Calculated properties

melilite-type Sr2CoGe2O7, neutral vacancy on the O sublattice (next to 1 Co and 1 Ge), 48-atom cell by GGA-PBEsol → theoretical highest occupied to lowest unoccupied eigenvalue gap 0.167 eV
α-plumbous oxide (#129) by HSE → theoretical largest eigenvalue gap in the neighborhood of the Fermi level 1.910 eV, theoretical highest occupied to lowest unoccupied eigenvalue gap 1.910 eV [expt.: band gap 1.92 eV (α-PbO litharge, tetragonal)]
Mg5HfAg4 (#123), neutral vacancy on the Hf sublattice, 40-atom cell, from the pure elements by GGA-PBEsol → formation enthalpy 1.83 eV
TaNbFe2B2 (#38), Cu on the Fe site (next to 1 B, 4 Fe, 1 Nb and 4 Ta), 1 in 10 by r²SCAN → substitution energy 0.58 eV
SrAuP (#187) by r2SCAN-L → electronic density of states near the Fermi level (within about 0.4 eV) 0.172 states/eV per atom
FeCo2Ge (#225) by WC → magnetization M 1.34 μ_B/atom [expt.: saturation moment per atom 1.39 μB (at 4.2 or 5 K)]
ordered Sn0.25Si0.75 (#156), As on the Si site (site 3 of 9), 1 in 27 by r²SCAN → substitution energy 0.07 eV
VPd9Sn2 (#123), Si on the Sn site, 1 in 4 by HSE (remark: doubtful) → M_tot per cell 3.654 Bohr magnetons
CoPt (#129), (001) surface, 14.4 Å film by r²SCAN → average nearest-neighbor distance ⟨d_NN⟩ 2.508 Å, slab thickness between the outermost nuclei 12.00 Å, minimum nearest-neighbour distance 2.404 Å
MgI2 (P3m1), sheet, 4 layers by HSE06+D3 → cleavage energy 0.14 J/m²
BaMg2AuAg (I4mm), (100) surface, 4.5 Å film by r²SCAN (remark: doubtful) → electronic density of states near the Fermi level (within about 0.2 eV) 0.483 states/eV per atom
Mo3Ni (#223), Ta on the Mo site, 1 in 24 by mBEEF → electronic density of states near the Fermi level (within about 0.4 eV) 1.059 states/eV per atom